Computed values

r²SCAN gives W2PtIr (Amm2) (on the lattice of W2PtAg) a density of states N(E) averaged over approximately E_F ± 0.2 eV of 0.712 states/eV per atom.
LDA (VWN) predicts that Rh₃Zn (P4/mmm, tetragonal) (on the lattice of Cu3Zn) has a density of states N(E) averaged over approximately E_F ± 0.2 eV of 1.013 states/eV per atom and a mean Fermi velocity ⟨v_F⟩ of 3.540 10⁵ m/s.
GGA-PBEsol gives RbMoTeO6 (P312) (+0.5% uniaxial strain along [0001]) a density of states N(E) averaged over approximately E_F ± 0.2 eV of 0.194 states/eV per atom, a total energy per atom referenced to zero strain of 0.043 meV per atom and an applied uniaxial stress (σ > 0 for tension) of 0.147 GPa.
r²SCAN gives HfRh₂Zn (Pmmm, orthorhombic) (on the lattice of TaRh2Zn) a density of states N(E) averaged over approximately E_F ± 0.2 eV of 0.282 states/eV per atom, a mean Fermi velocity ⟨v_F⟩ of 6.175 10⁵ m/s, a ħω_p (directional average) of 4.984 eV and a directionally averaged resistivity–mean free path product of 14.65 10⁻¹⁶ Ω m².
HSE12s+SOC predicts that W₂Ti₂CuAl₃ (P4mm, tetragonal) has a density of states N(E) averaged over approximately E_F ± 0.2 eV of 0.598 states/eV per atom.
TM predicts that CrGa2S4 (P-3m1) has a density of states N(E) averaged over approximately E_F ± 0.2 eV of 0.575 states/eV per atom, a spin polarization around the Fermi energy of 67.36 % and a largest atomic spin magnetic moment of 3.383 μB.
BLYP+SOC gives Fe₂PtPd (P4/mmm, tetragonal) (+2.4% biaxial strain in the (001) plane) a density of states N(E) averaged over approximately E_F ± 0.2 eV of 0.817 states/eV per atom, a largest atomic spin magnetic moment of 2.919 μB and a highest atom-resolved orbital moment m_L in absolute value of 0.104 μB.
r²SCAN predicts that TaZrC (P31m, trigonal) (on the lattice of TaNbC) has a density of states N(E) averaged over approximately E_F ± 0.2 eV of 0.569 states/eV per atom.